Computed values

La₂NiTiO₆ (lanthanum nickel titanium oxide) [P2₁/m, #11] was studied in r²SCAN+U (remark: without LO-TO splitting), where its maximum zone-center phonon frequency (no LO-TO splitting) equals 722 1/cm. Within phonons at Γ and the response to a field (r²SCAN+rVV10), TlSe-type InTe₂Tl (temperature: 600, bands: hse06, carriers: electrons, doping: 19) is found to have a zero-frequency dielectric constant ε(0) given to AMSET of 30.1 and an effective polar-optical-phonon (POP) energy of 9 meV. Cs₃Ge₃Hf₂LuO₁₆Te [Cm, #8] was studied in r²SCANh, where its static dielectric constant ε0 equals 7.1. Within r2SCAN, SnICl [P3m1] is found to have a mean atomic volume of 36.9 A^3/atom. La₂YC₂ (lanthanum yttrium carbide) [P3̄m1, #164] was studied in r2SCAN, where its ρ_calc equals 5.44 g/cc, its ΔE vs. competing phases equals -13 meV/atom, its E_coh equals 5.77 eV/atom and its density of states at the Fermi level equals 0.35 per eV per atom. Within r²SCAN+U, F₃FeOZn [P2₁/m, #11] (temperature: 300) is found to have a four-phonon scattering fraction for heat-carrying modes at 300 K from the Boltzmann transport equation with r2SCAN+U of 12.1 % and a MFP above which phonons contribute half of κL at 300 K from the Boltzmann transport equation with r²SCAN+U of 7.6 nm. Within Boltzmann equation in r²SCAN+rVV10, ordered Hg₀.₅Cd₀.₅Se [P4̄m2, #115] (temperature: 300) is found to have a direction-averaged lattice contribution to the thermal conductivity at 300 K from Boltzmann transport theory at the r2SCAN level of 0.67 W/mK, a 300 K lattice thermal conductivity (LTC) in the lowest-κ direction from r2SCAN Boltzmann transport calculations of 0.51 W/mK, a ratio of largest to smallest principal lattice thermal conductivity at 300 K from the phonon Boltzmann equation at the r²SCAN level of 1.47, a mean fractional phonon linewidth ⟨Γ/ω⟩ at T = 300 K from vdW-corrected r²SCAN of 6.7 % and a coherence fraction κC/(κP + κC) at 300 K from r2SCAN BTE calculations of 12.73 %. CoCuO₂ delafossite (temperature: 300) was studied in Boltzmann equation in r²SCAN+U, where its average lattice thermal conductivity at 300 K (r2SCAN+U) equals 118.9 W/mK, its lowest directional κL at 300 K (r2SCAN+U, phonon BTE) equals 114.23 W/mK, its lattice thermal conductivity anisotropy κ_max/κ_min at 300 K (r2SCAN+U, BTE) equals 1.06, its r2SCAN+U BTE mode-averaged phonon linewidth normalized by frequency at 300 K equals 1.69 % and its relative contribution of phonon coherences to the lattice thermal conductivity at 300 K (BTE, r2SCAN+U) equals 0.07 %. beta-LiPb [Pm-3m] was studied in r²SCAN, for the best-conducting or the mean polarisation (remark: above a zero of ε1 at 4.28 eV that is too damped to count), where its lowest plasmon energy for the most conductive or the average polarisation equals 12.71 eV. Within r²SCAN+U, Sc₃MoO₆ (scandium molybdenum oxide) [R3̄, #148] is found to have a MFP above which phonons contribute half of κL at 300 K from the Boltzmann transport equation with r²SCAN+U of 64.0 nm and a four-phonon scattering fraction for heat-carrying modes at 300 K from the Boltzmann transport equation with r2SCAN+U of 2.5 %. Within r²SCAN+rVV10, the (0001) facet of TlPrTe₂ (thallium praseodymium telluride) [R3̄m, #166] is found to have a specific surface energy of 0.31 J m-2. Within r2SCAN, CoGe₂LiMgNi [P4mm, #99] is found to have a modulus of rigidity of 33 GPa and an E-modulus of 87 GPa. Cu₂MgSiTe₄ [I4̄2m, #121] (temperature: 600, bands: hse06, carriers: electrons, doping: 19) was studied in strained cells' levels (r²SCAN, without spin-orbit coupling), where its deformation potential Ξ of the conduction band equals 3.3 eV. Sr₂₁La₆O₂₆ (strontium lanthanum oxide) [Imm2, #44] was studied in r2SCAN, where its mean atomic volume equals 17.6 A^3/atom. The (121) surface of LaC2 [Immm] was studied in r²SCAN+rVV10, where its specific surface energy equals 1.11 J m-2. Within r2SCAN, CsCl-type LaP is found to have a ρ_calc of 5.80 g/cc, a ΔE vs. competing phases of 417 meV/atom, an E_coh of 5.06 eV/atom and a density of states at the Fermi level of 0.22 per eV per atom. Measurements on LaP (Fm-3m) find a cohesive energy of 1050 kJ/mol (heats of formation). Measurements on LaP (cubic, Fm-3m) find a density of 5.18 g/cm³. Within r2SCAN, the (102) facet of TaNb₆Al intermetallic [Pmm2, #25] is found to have a specific surface energy of 2.45 J m-2. LaNb₃O₆ (lanthanum niobium oxide) [P6₃/mcm, #193] was studied in HSE06, where its formation enthalpy equals -2.87 eV/atom. Within r2SCAN, CaN2 [I4/mmm] is found to have a total magnetic moment per atom of 0.00 Bohr magnetons per atom. Within r2SCAN, fluorite-type Al₂Cu is found to have a ρ_calc of 4.14 g/cc, a ΔE vs. competing phases of -51 meV/atom, an E_coh of 3.90 eV/atom and a density of states at the Fermi level of 0.27 per eV per atom. Experiment gives Al2Cu (I4/mcm) a density of 4.35 g/cm³. Within r²SCAN+rVV10, the (0001) facet of Ca₅Na₂S₈Si₄ [P3̄m1, #164] is found to have an ionization potential (IP) of 1.44 eV. ScVIr₂Sb₂ (scandium vanadium iridium antimonide) [I4̄2d, #122] was studied in r2SCAN, where its modulus of rigidity equals 68 GPa and its E-modulus equals 179 GPa. Within r2SCAN, Ti₂Ta₂O₉ (titanium tantalum oxide) [Pmmn, #59] is found to have a modulus of rigidity of 41 GPa and an E-modulus of 112 GPa. Within PBEsol, KHg₂ intermetallic [Imma, #74] is found to have a ρ_calc of 8.13 g/cc and a density of states at the Fermi level of 0.55 per eV per atom. In the lab, it shows a density of 7.95 g/cm³ (α, KHg2 type, orthorhombic). Li₂ZnSnTe₄ (lithium zinc tin telluride) [I4̄, #82] was studied in r²SCAN+rVV10, where its ρ_calc equals 4.75 g/cc, its ΔE vs. competing phases equals 2 meV/atom and its E_coh equals 2.95 eV/atom. NaRb₂S₂SbSe₂ [Fmm2, #42] was studied in r²SCAN+rVV10, where its lowest zone-center optical phonon frequency equals 49 1/cm, its maximum zone-center phonon frequency with LO-TO splitting equals 372 1/cm and its mean polar phonon frequency equals 86 1/cm. Within r²SCAN+rVV10, the (311̄) facet of AlB₂O₆Sb [C2/c, #15] is found to have a specific surface energy of 0.63 J m-2. LiGa2AsSe2 [I-4m2] (temperature: 300) was studied in Boltzmann equation in r²SCAN+rVV10, where its average κ_lat (r2SCAN+vdW, 300 K) equals 17.8 W/mK, its 300 K lattice thermal conductivity (LTC) in the lowest-κ direction from r2SCAN Boltzmann transport calculations equals 8.57 W/mK, its ratio of largest to smallest principal lattice thermal conductivity at 300 K from the phonon Boltzmann equation at the r²SCAN level equals 2.62, its mean relative phonon linewidth at 300 K (BTE, r2SCAN) equals 0.86 % and its coherence fraction κC/(κP + κC) at 300 K from r2SCAN BTE calculations equals 0.34 %. Within r2SCAN, Y₅HfN₆ (yttrium hafnium nitride) [C2/m, #12] is found to have a modulus of rigidity of 140 GPa and an E-modulus of 335 GPa. Within r2SCAN, TaSn2 [P6222] is found to have a calculated energy band gap of 0.00 eV. Within r²SCAN+rVV10, ordered In₀.₇₅Al₀.₂₅As [P4̄3m, #215] is found to have a ρ_calc of 5.23 g/cc, a ΔE vs. competing phases of 8 meV/atom and an E_coh of 3.41 eV/atom. TlAlO₃ (thallium aluminum oxide) [P6₃/mmc, #194] was studied in r2SCAN, where its compression modulus equals 187 GPa.